* CsLuF4 [P21/c]: r²SCAN volume per atom 19.6 Å3/atom
* FrAlSiO4 [F-43m], temperature: 300: self-consistent phonons (a learned potential corrected by r²SCAN, on DFT's structure as the potential relaxed it when warm) lowest static mode wavenumber in the superlattice at 300 K from SCPH using an r2SCAN-corrected machine-learned force field 53 cm^-1, SCPH static frequency of the lowest cell-doubling phonon at 300 K with an r2SCAN-corrected MLIP 58 cm^-1, lowest static optical phonon frequency at Γ (SCPH, r²SCAN-corrected potential, 300 K) 112 cm^-1, static frequency of the lowest zone-center optical phonon, if polar, at 300 K (SCPH, r2SCAN-corrected potential) 112 cm^-1, anharmonicity score σ^A at 300 K from SCPH using an r2SCAN-corrected MLIP 0.18, SCPH volume V at T = 300 K with an interatomic potential corrected to the r2SCAN level 17.05 Å3/atom
* CrRuP4 [P2/m]: r²SCAN me* 1.02 m_e
* AcTeSe [Immm]: r²SCAN+rVV10 minimum plasma frequency over polarization directions 0.16 eV, α_sol (flat surface) 66 %, localized surface plasmon resonance quality factor −ε1/ε2 at 1064 nm 1.04, reflectance at 1064 nm 42 %, light transmittance τv of a layer of thickness 10 nm under daylight illumination 89 %, reflectance contrast between polarisations at 1064 nm 73 points
* Mn3GeS4 [Pm-3m]: HSE theoretical smallest valence-to-conduction band separation at the same k-point 0.33 eV
* Ir2FeAl [Fm-3m]: r²SCAN volume per atom 13.5 Å3/atom
* Ti2Rh [I4/mmm]: r²SCAN, from the optical spectrum free-carrier plasma frequency ωp 3.99 eV
* dibasic lead sulfate (Pb3O2(SO4)) [P21/m]: r²SCAN+rVV10 density ρ 7.77 g/cc, energy relative to competing phases 4 meV/atom, E_coh per atom 4.45 eV/atom [experimental value: density = 7.59 g/cm³ (β, monoclinic)]
* K2CaHg [Pbcm]: r²SCAN+rVV10 ΔEf -0.20 eV/atom
* TaC2O4 [Fmmm]: r²SCAN+rVV10 net magnetization 0.00 μB/atom
* Sr2NBr [R-3m]: r²SCAN+rVV10 density ρ 4.63 g/cc, E_coh per atom 4.11 eV/atom
* MnAs2 [Pnnm]: r²SCAN density ρ 6.13 g/cc, energy relative to competing phases 21 meV/atom, E_coh per atom 3.27 eV/atom, DOS at EF 0.31 per eV per atom